{"compound": "AsGa", "space_group": "F-43m, cubic", "system": "under uniaxial compression along [100], all other stress components relaxed", "method": "DFT-r2SCAN", "shortest Ga–As bond length at peak stress among bonds present in the unstrained crystal [angstrom]": 2.45, "maximum Ga–As bond length at peak stress (bonds as defined in the unstrained crystal) [angstrom]": 2.45}